Crystal	System	Functional	Remark	Ta–Ge nearest-neighbour bond length for charge -1 [Å]	Ta dopant offset from the lattice site at q = -1 [Å]
Ge	Ta_Ge center	r2SCAN meta-GGA	-	2.50	0.06
rhombohedral GeTe	Ta_Ge center	r2SCAN+rVV10	this charge state isn't settled	2.67	2.82